First-principles data

Task: estimate the GGA-PBEsol result for ordered Ba0.5Ca0.5AgAs [P-3m1, #164].
Answer: average volume per atom 24.1 Å3/atom